DFT results

Ge2N4Si (P2_1/m) by r²SCAN => calculated band-gap energy 3.4 eV